First-principles data

| compound | system | functional | remark | A_iso(⁶⁷Zn) [MHz] | ⁶⁷Zn hyperfine principal value (smallest in magnitude) [MHz] | ⁶⁷Zn hyperfine tensor eigenvalue of second-largest magnitude [MHz] | largest-magnitude ⁶⁷Zn A-tensor principal component [MHz] |
|---|---|---|---|---|---|---|---|
| amorphous InGaZnO4 (a-InGaZnO4) | Zn atom (neighbours O at 1.92, 2.07, 2.12 and 2.18 Å; H at 1.97 Å; nearest metal Ga at 3.19 Å; 1.97 Å from the defect) at interstitial H (charge 0; as H on metal; nearest metals Zn at 2.0 Å, Ga at 2.5 Å, Zn at 2.6 Å, Ga at 2.8 Å and Ga at 3.2 Å) | r²SCAN | a learned potential made the glass; the structure isn't a minimum in HSE06; the isotropic part lacks core polarization; this form is never the stable one in HSE06 | -11.5 | -4.8 | -13.8 | -15.9 |
| amorphous InGaZnO_x (In/Ga/Zn molar ratio 3/1/2) | Zn atom (neighbours O at 1.92, 1.92 and 2.00 Å; nearest metal Ga at 2.88 Å; 2.09 Å from the defect) at an O vacancy (charge +1; the missing O was bonded to 1 In and 2 Zn; nearest metals In at 2.0 Å, Zn at 2.1 Å, Zn at 2.2 Å, In at 3.3 Å and Ga at 3.5 Å) | r²SCAN | not checked against measurements; a learned potential made the glass; the isotropic part lacks core polarization; this form is never the stable one in HSE06 | 64.0 | 58.3 | 59.6 | 74.0 |
| non-crystalline Ga-Zn oxide of metal composition Ga:Zn = 1:5 | Zn atom (neighbours O at 1.93, 1.95, 1.97 and 2.07 Å; nearest metal Zn at 2.77 Å; 2.82 Å from the defect) at an O vacancy (charge +1; the missing O was bonded to 1 Ga and 2 Zn; nearest metals Zn at 1.7 Å, Zn at 1.8 Å, Ga at 2.5 Å, Zn at 2.7 Å and Zn at 2.8 Å) | HSE06 on r²SCAN geometries | not checked against measurements; a learned potential made the glass; the isotropic part lacks core polarization; this form is never the stable one in HSE06 | -12.3 | -10.2 | -12.5 | -14.4 |
| non-crystalline In-Zn oxide of metal composition In:Zn = 1:3 | Zn atom (neighbours O at 1.86, 1.91, 2.05 and 2.06 Å; nearest metal Zn at 2.71 Å; 4.7 Å from the defect) at an O vacancy (charge +1; the missing O was bonded to 4 Zn; nearest metals Zn at 1.7 Å, Zn at 2.0 Å, Zn at 2.4 Å, Zn at 2.5 Å and Zn at 3.4 Å) | LAK on r²SCAN geometries | not checked against measurements; a learned potential made the glass; the isotropic part lacks core polarization; this form is never the stable one in HSE06 | 18.8 | 17.7 | 18.0 | 20.6 |